[LAK on r2SCAN geometries] Ga2O3 in the amorphous state, Ga atom (bonded to 6 O; to 5 O without the defect; 3.78 Å from the defect) at an O vacancy holding two H (charge 0; as two H on metals; the missing O was bonded to 3 Ga; nearest metals Ga at 1.7 Å, Ga at 1.9 Å, Ga at 2.1 Å, Ga at 2.9 Å and Ga at 3.2 Å) (remark: such values missed their lab check; a learned potential made the glass): ⁷¹Ga NMR quadrupolar coupling parameter C_Q = 22.3 MHz
[r2SCAN] InGaZnO4 in the amorphous state, Ga atom (bonded to 5 O; 2.99 Å from the defect) at an O vacancy (charge 0; the missing O was bonded to 2 Ga and 1 Zn; nearest metals Ga at 1.1 Å, Zn at 2.1 Å, Ga at 2.8 Å, Ga at 3.0 Å and Ga at 3.2 Å) (remark: such values missed their lab check; a learned potential made the glass): ⁷¹Ga NMR quadrupolar coupling parameter C_Q = -15.6 MHz, quadrupolar asymmetry = 0.70
[LAK on r2SCAN geometries] amorphous gallium-zinc oxide (5:1 Ga:Zn), Ga atom (bonded to 4 O; 3.60 Å from the defect) at interstitial H (charge +1; as a hydroxyl; nearest metals Ga at 2.3 Å, Ga at 2.4 Å, Ga at 2.5 Å, Ga at 2.5 Å and Ga at 3.1 Å) (remark: such values missed their lab check; a learned potential made the glass): ⁷¹Ga NMR quadrupolar coupling parameter C_Q = -14.5 MHz
[HSE06 on r2SCAN geometries] non-crystalline In–Ga–Zn oxide with [In]:[Ga]:[Zn] = 2:1:1, Ga atom (bonded to 5 O; 3.80 Å from the defect) at interstitial H (charge -1; as a hydroxyl; nearest metals Ga at 2.4 Å, In at 2.7 Å, In at 2.9 Å, Zn at 2.9 Å and In at 3.1 Å) (remark: such values missed their lab check; a learned potential made the glass; the structure isn't a minimum in HSE06; it may ionize in a larger cell; metals trap two of the electrons, and in HSE06 such forms are almost never as stable as charge +1; includes a lasting rearrangement of the glass): ⁷¹Ga NMR quadrupolar coupling parameter C_Q = 23.4 MHz
[HSE06 on r2SCAN geometries] amorphous indium-gallium oxide (1:5 In:Ga), Ga atom (bonded to 5 O; 2.76 Å from the defect) at interstitial H (charge -1; as a hydroxyl; nearest metals Ga at 2.5 Å, In at 2.5 Å, Ga at 2.5 Å, Ga at 2.8 Å and In at 2.9 Å) (remark: such values missed their lab check; a learned potential made the glass; metals trap two of the electrons, and in HSE06 such forms are almost never as stable as charge +1): ⁷¹Ga NMR quadrupolar coupling parameter C_Q = 22.6 MHz
[r2SCAN] non-crystalline In–Ga–Zn oxide with [In]:[Ga]:[Zn] = 1:1:2, Ga atom (neighbours O at 1.83, 1.88 and 1.89 Å; H at 1.55 Å; nearest metal In at 2.89 Å; 1.55 Å from the defect) at an O vacancy holding one H (charge -1; as H on metal; the missing O was bonded to 2 Ga and 1 Zn; nearest metals Ga at 1.6 Å, Zn at 2.0 Å, In at 3.0 Å, Zn at 3.2 Å and Zn at 3.4 Å) (remark: such values missed their lab check; a learned potential made the glass; it may ionize in a larger cell; metals trap two of the electrons, and in HSE06 such forms are almost never as stable as charge +1; includes a lasting rearrangement of the glass): ⁷¹Ga NMR quadrupolar coupling parameter C_Q = -23.1 MHz, quadrupolar asymmetry = 0.62
[LAK on r2SCAN geometries] non-crystalline In–Ga–Zn oxide with [In]:[Ga]:[Zn] = 1:3:6, Ga atom (bonded to 4 O; 3.71 Å from the defect) at an O vacancy holding two H (charge 0; as two H on metals; the missing O was bonded to 1 Ga and 3 Zn; nearest metals Ga at 1.9 Å, Zn at 2.0 Å, Zn at 2.0 Å, Zn at 2.3 Å and Ga at 3.4 Å) (remark: such values missed their lab check; a learned potential made the glass): ⁷¹Ga NMR quadrupolar coupling parameter C_Q = 24.2 MHz
[r2SCAN] non-crystalline In–Ga–Zn oxide with [In]:[Ga]:[Zn] = 1:4:1, Ga atom (bonded to 4 O at 1.86 to 1.90 Å) (the lower in coupling of 2 such), defect-free, melt-quenched sample 1 (remark: such values missed their lab check; a learned potential made the glass): ⁷¹Ga NMR quadrupolar coupling parameter C_Q = -9.3 MHz, quadrupolar asymmetry = 0.56
[r2SCAN with semicore states] amorphous In-Ga-Zn oxide (In:Ga:Zn = 1:3:2), Ga atom (bonded to 5 O at 1.85 to 2.07 Å), defect-free, quenched sample 1 (remark: such values missed their lab check; a learned potential made the glass): ⁷¹Ga NMR quadrupolar coupling parameter C_Q = 12.5 MHz
[r2SCAN] non-crystalline In–Ga–Zn oxide with [In]:[Ga]:[Zn] = 1:2:1, Ga atom (bonded to 4 O; to 5 O without the defect; 3.21 Å from the defect) at interstitial H (charge +1; as a hydroxyl; nearest metals Zn at 2.4 Å, Ga at 2.4 Å, In at 2.4 Å, Ga at 2.8 Å and In at 2.8 Å) (remark: such values missed their lab check; a learned potential made the glass): ⁷¹Ga NMR quadrupolar coupling parameter C_Q = 24.9 MHz, quadrupolar asymmetry = 0.76